Calculated properties

When a Zn atom (neighbours O at 1.92, 1.95, 1.96 and 2.00 Å; nearest metal Zn at 2.80 Å) in amorphous mixed oxide of indium, gallium and zinc in the atomic proportions 3:1:2 (defect-free, quenched sample 4) is calculated with HSE06 ΔSCF on r2SCAN geometries (remark: not checked against measurements; a learned potential made the glass), the core-level Zn 2p binding-energy shift (relative to its element's mean in the defect-free film) is -0.11 eV.
When a Zn atom (neighbours O at 1.94, 1.99, 2.03 and 2.03 Å; nearest metal Ga at 3.02 Å; 2.9 Å from the defect) at an O vacancy (charge +2; the missing O was bonded to 3 In and 1 Ga; nearest metals Ga at 2.1 Å, In at 2.3 Å, In at 2.4 Å, In at 2.8 Å and Zn at 2.9 Å) in amorphous mixed oxide of indium, gallium and zinc in the atomic proportions 3:2:1 is calculated with r2SCAN ΔSCF (remark: not checked against measurements; a learned potential made the glass; includes a lasting rearrangement of the glass; without the cell's charged background, about 0.2 eV higher per unit of positive charge), the core-level Zn 2p binding-energy shift (relative to its element's mean in the defect-free film) is -0.03 eV.
We ran LAK ΔSCF on r2SCAN geometries on a Zn atom (neighbours O at 1.90, 1.99, 1.99 and 2.00 Å; nearest metal Ga at 3.15 Å; 2.29 Å from the defect) at interstitial H (charge +1; as a hydroxyl; nearest metals Zn at 2.3 Å, Zn at 2.3 Å, Zn at 2.6 Å, Zn at 2.6 Å and In at 2.8 Å) in glassy InGaZnO4 (remark: not checked against measurements; a learned potential made the glass; without the cell's charged background, about 0.2 eV higher per unit of positive charge) and found that its core-level Zn 2p binding-energy shift (relative to its element's mean in the defect-free film) is -0.04 eV.
When a Zn atom (neighbours O at 1.90, 1.95, 1.95 and 2.06 Å; nearest metal In at 2.99 Å) in amorphous mixed oxide of indium, gallium and zinc in the atomic proportions 5:1:3 (defect-free, quenched sample 3) is calculated with HSE06 ΔSCF on r2SCAN geometries (remark: not checked against measurements; a learned potential made the glass), the core-level Zn 2p binding-energy shift (relative to its element's mean in the defect-free film) is -0.14 eV.
We ran r2SCAN ΔSCF on a Zn atom (neighbours O at 1.88, 1.96 and 2.02 Å; H at 1.66 Å; nearest metal Zn at 2.84 Å; 1.66 Å from the defect) at an O vacancy holding one H (charge -1; as H on metal; the missing O was bonded to 1 Ga and 3 Zn; nearest metals Zn at 1.4 Å, Zn at 1.9 Å, Zn at 2.0 Å, Ga at 2.3 Å and Zn at 3.3 Å) in amorphous Ga-Zn oxide (Ga:Zn = 1:5) (remark: not checked against measurements; a learned potential made the glass; it may ionize in a larger cell; metals trap two of the electrons, and in HSE06 such forms are almost never as stable as charge +1; without the cell's charged background, about 0.2 eV higher per unit of positive charge) and found that its core-level Zn 2p binding-energy shift (relative to its element's mean in the defect-free film) is -0.04 eV.
We ran HSE06 ΔSCF on r2SCAN geometries on a Zn atom (neighbours O at 1.92, 1.94 and 1.96 Å; H at 1.70 Å; nearest metal Ga at 2.95 Å; 1.7 Å from the defect) at an O vacancy holding one H (charge -1; as H on metal; the missing O was bonded to 2 In and 1 Zn; nearest metals In at 1.7 Å, In at 2.1 Å, Zn at 2.1 Å, In at 3.4 Å and In at 3.5 Å) in amorphous mixed oxide of indium, gallium and zinc in the atomic proportions 4:2:3 (remark: not checked against measurements; a learned potential made the glass; metals trap two of the electrons, and in HSE06 such forms are almost never as stable as charge +1; without the cell's charged background, about 0.2 eV higher per unit of positive charge) and found that its core-level Zn 2p binding-energy shift (relative to its element's mean in the defect-free film) is -0.29 eV.
When a Zn atom (neighbours O at 1.94, 1.94, 2.00 and 2.00 Å; nearest metal Ga at 3.02 Å) in amorphous In-Ga-Zn oxide (In:Ga:Zn = 2:1:1) (defect-free, quenched sample 1) is calculated with HSE06 ΔSCF on r2SCAN geometries (remark: not checked against measurements; a learned potential made the glass), the core-level Zn 2p binding-energy shift (relative to its element's mean in the defect-free film) is -0.49 eV.
We ran r2SCAN ΔSCF on a Zn atom (neighbours O at 1.88, 1.89, 1.92 and 2.11 Å; nearest metal Ga at 2.95 Å; 2.75 Å from the defect) at an O vacancy (charge +2; the missing O was bonded to 1 Ga and 3 Zn; nearest metals Zn at 2.0 Å, Zn at 2.5 Å, Zn at 2.7 Å, Ga at 2.8 Å and Ga at 3.1 Å) in amorphous In-Ga-Zn oxide (In:Ga:Zn = 1:3:6) (remark: not checked against measurements; a learned potential made the glass; includes a lasting rearrangement of the glass; without the cell's charged background, about 0.2 eV higher per unit of positive charge) and found that its core-level Zn 2p binding-energy shift (relative to its element's mean in the defect-free film) is -0.58 eV.
When a Zn atom (with a share of the trapped electrons; neighbours O at 1.97 and 2.02 Å; nearest metal In at 2.72 Å; 1.66 Å from the defect) at an O vacancy (charge 0; the missing O was bonded to 1 In, 1 Ga and 1 Zn; nearest metals Zn at 1.7 Å, In at 2.0 Å, Ga at 2.6 Å, Zn at 3.2 Å and Ga at 3.6 Å) in amorphous In-Ga-Zn oxide (In:Ga:Zn = 1:3:2) is calculated with HSE06 ΔSCF on r2SCAN geometries (remark: not checked against measurements; a learned potential made the glass), the core-level Zn 2p binding-energy shift (relative to its element's mean in the defect-free film) is 0.03 eV.
When a Zn atom (neighbours O at 1.95, 1.97, 1.98 and 2.00 Å; nearest metal Zn at 2.64 Å) in amorphous In-Ga-Zn oxide (In:Ga:Zn = 1:1:2) (defect-free, quenched sample 6) is calculated with r2SCAN ΔSCF (remark: not checked against measurements; a learned potential made the glass), the core-level Zn 2p binding-energy shift (relative to its element's mean in the defect-free film) is -0.29 eV.
When a Zn atom (neighbours O at 1.97, 1.98 and 2.01 Å; H at 1.67 Å; nearest metal Zn at 2.69 Å; 1.67 Å from the defect) at interstitial H (charge -1; as H on metal; nearest metals Zn at 1.7 Å, Zn at 1.7 Å, Zn at 2.6 Å, Zn at 2.6 Å and Zn at 2.7 Å) in In-Zn-O in the amorphous phase (In:Zn at. ratio 1:3) is calculated with LAK ΔSCF on r2SCAN geometries (remark: not checked against measurements; a learned potential made the glass; usually not the lowest form at this charge; without the cell's charged background, about 0.2 eV higher per unit of positive charge), the core-level Zn 2p binding-energy shift (relative to its element's mean in the defect-free film) is 0.06 eV.
We ran r2SCAN ΔSCF on a Zn atom (neighbours O at 1.88, 1.88 and 1.94 Å; nearest metal Zn at 2.78 Å; 2.52 Å from the defect) at an O vacancy (charge +2; the missing O was bonded to 4 Zn; nearest metals Zn at 2.1 Å, Zn at 2.5 Å, Zn at 2.6 Å, Zn at 2.7 Å and Zn at 3.7 Å) in In-Zn-O in the amorphous phase (In:Zn at. ratio 1:5) (remark: not checked against measurements; a learned potential made the glass; includes a lasting rearrangement of the glass; without the cell's charged background, about 0.2 eV higher per unit of positive charge) and found that its core-level Zn 2p binding-energy shift (relative to its element's mean in the defect-free film) is 0.89 eV.
When an yttrium-on-zinc substitution in wurtzite ZnO (P6_3mc, No. 186) (charge +1, atom: Zn with 4 O at 1.94 to 2.01 Å, 3.2 Å from the defect) is calculated with HSE06 ΔSCF on r2SCAN geometries (remark: such values missed their lab check, which had only other elements), the core-level Zn 2p binding-energy shift (relative to the perfect crystal) is 0.55 eV.
We ran HSE06 ΔSCF on r2SCAN geometries on a Zn atom (with a share of the trapped electrons; neighbours O at 1.94, 1.96 and 2.12 Å; nearest metal In at 2.57 Å; 2.65 Å from the defect) at interstitial H (charge -1; as a hydroxyl; nearest metals Ga at 2.5 Å, Ga at 2.6 Å, Zn at 2.6 Å, In at 2.8 Å and Ga at 2.8 Å) in amorphous mixed oxide of indium, gallium and zinc in the atomic proportions 1:2:1 (remark: not checked against measurements; a learned potential made the glass; it may ionize in a larger cell; metals trap two of the electrons, and in HSE06 such forms are almost never as stable as charge +1; without the cell's charged background, about 0.2 eV higher per unit of positive charge) and found that its core-level Zn 2p binding-energy shift (relative to its element's mean in the defect-free film) is -0.72 eV.
When a Zn atom (neighbours O at 1.91, 1.94 and 2.03 Å; H at 1.64 Å; nearest metal Zn at 2.99 Å; 1.64 Å from the defect) at an O vacancy holding one H (charge -1; as H on metal; the missing O was bonded to 2 Ga and 2 Zn; nearest metals Ga at 1.3 Å, Zn at 1.8 Å, Zn at 2.1 Å, Zn at 3.2 Å and Zn at 3.4 Å) in Ga-Zn-O in the amorphous phase (Ga:Zn at. ratio 1:1) is calculated with LAK ΔSCF on r2SCAN geometries (remark: not checked against measurements; a learned potential made the glass; metals trap two of the electrons, and in HSE06 such forms are almost never as stable as charge +1; without the cell's charged background, about 0.2 eV higher per unit of positive charge), the core-level Zn 2p binding-energy shift (relative to its element's mean in the defect-free film) is -0.55 eV.
When the nearest metal to an H on metal at an O vacancy holding one H (charge +1) in amorphous In-Zn oxide (In:Zn = 1:2) is calculated with LAK ΔSCF on r2SCAN geometries (remark: not checked against measurements; a learned potential made the glass; without the cell's charged background, about 0.2 eV higher per unit of positive charge; some sites include a lasting rearrangement of the glass), the core-level Zn 2p binding-energy shift (relative to its element's mean in the defect-free film, mean over 5 sites where that is Zn) is 0.24 eV, the core-level Zn 2p binding-energy shift (relative to its element's mean in the defect-free film, lowest of 5 sites where that is Zn) is -0.04 eV and the core-level Zn 2p binding-energy shift (relative to its element's mean in the defect-free film, highest of 5 sites where that is Zn) is 0.49 eV.
When a Zn atom (neighbours O at 2.02, 2.03 and 2.06 Å; H at 1.63 Å; nearest metal Zn at 2.97 Å; 1.63 Å from the defect) at interstitial H (charge -1; as H on metal; nearest metals Zn at 1.6 Å, Ga at 1.8 Å, In at 3.0 Å, Zn at 3.5 Å and In at 3.5 Å) in amorphous mixed oxide of indium, gallium and zinc in the atomic proportions 2:1:2 is calculated with HSE06 ΔSCF on r2SCAN geometries (remark: not checked against measurements; a learned potential made the glass; usually not the lowest form at this charge; includes a lasting rearrangement of the glass; without the cell's charged background, about 0.2 eV higher per unit of positive charge), the core-level Zn 2p binding-energy shift (relative to its element's mean in the defect-free film) is 0.34 eV.
When a Zn atom (with a share of the trapped electrons; neighbours O at 2.01, 2.02 and 2.04 Å; nearest metal Zn at 2.55 Å; 1.87 Å from the defect) at an O vacancy (charge 0; the missing O was bonded to 4 Zn; nearest metals Zn at 1.7 Å, Zn at 1.9 Å, Zn at 1.9 Å, Zn at 3.0 Å and In at 3.4 Å) in amorphous mixed oxide of indium, gallium and zinc in the atomic proportions 1:1:4 is calculated with LAK ΔSCF on r2SCAN geometries (remark: not checked against measurements; a learned potential made the glass), the core-level Zn 2p binding-energy shift (relative to its element's mean in the defect-free film) is -0.15 eV.
We ran HSE06 ΔSCF on r2SCAN geometries on a Zn atom (neighbours O at 1.93, 1.99 and 2.09 Å; H at 1.72 Å; nearest metal Zn at 2.71 Å; 1.72 Å from the defect) at interstitial H (charge -1; as H on metal; nearest metals Zn at 1.7 Å, Zn at 1.8 Å, Zn at 1.9 Å, Ga at 3.1 Å and Ga at 3.5 Å) in Ga-Zn-O in the amorphous phase (Ga:Zn at. ratio 2:1) (remark: not checked against measurements; a learned potential made the glass; usually not the lowest form at this charge; includes a lasting rearrangement of the glass; without the cell's charged background, about 0.2 eV higher per unit of positive charge) and found that its core-level Zn 2p binding-energy shift (relative to its element's mean in the defect-free film) is 0.07 eV.
When a Zn atom (bonded to 3 O at 1.86 to 1.92 Å; 1.8 Å from the defect's centre; at the interface) at an O vacancy with added 2 H (charge +4; 0.3 Å into the amorphous InGaZn4O7 from the interface) in a stack of amorphous Al2O3 on an amorphous InGaZn4O7 substrate is calculated with HSE06 ΔSCF (remark: atoms' shifts narrowly missed their lab check; one small model of the interface; includes a wider rearrangement of the stack; atoms move off their sites; the passivant doesn't stay bonded at the defect), the core-level Zn 2p binding-energy shift (relative to the mean line inside the amorphous InGaZn4O7 without the defect) is 1.91 eV.